Formula & Symmetry & Functional & Remark & Incompressibility [GPa] \\
\hline
tetragonal CrRu$_{2}$Ni$_{9}$ & P4/mmm, #123 & r2SCAN & - & 203 \\
tetragonal TaTiW$_{2}$ & P4$_{2}$/mmc, #131 & PET-OMat-S (machine-learned potential) & - & 203 \\
ZnCdSe4 & P21/c & PBEsol & - & 63 \\
tetragonal Mn$_{2}$Fe$_{3}$Pt$_{2}$Ni$_{3}$ & P4/mmm, #123 & r2SCAN & doubtful & 175 \\
monoclinic Co$_{4}$Ag$_{3}$Al & Cm, #8 & EAM (force field) & - & 129 \\
monoclinic CBr$_{2}$OS & P2$_{1}$/c, #14 & rVV10 & - & 12 \\
MoWIr₄Si₂ & P4/mmm, no. 123 & PET-OMat-S (machine-learned potential) & - & 282 \\
monoclinic Se$_{2}$I & C2/m, #12 & PET-OMat-S+D3(BJ) (machine-learned potential) & - & 19 \\
trigonal LaTiFe$_{2}$Ge$_{2}$ & P-3m1, #164 & SevenNet-l3i5 (machine-learned potential) & - & 100 \\
ZrSn2S6 & P-31m & vdW-DF2 & - & 28 \\
triclinic CsBH$_{2}$F$_{2}$ & P1, #1 & SevenNet-l3i5 (machine-learned potential) & - & 11 \\
orthorhombic VMn & Imma, #74 & PBEsol & - & 259 \\
Sn3Bi2Se6 & P-31m & MACE-MPA-0 (machine-learned potential) & - & 36 \\
Pd8HgGe2 & C2/m & MACE-MPA-0 (machine-learned potential) & - & 121 \\
tetragonal HfCd & P4/nmm, #129 & r2SCAN & - & 88 \\
orthorhombic Lu$_{5}$BiSe$_{4}$ & Immm, #71 & PBEsol & - & 83 \\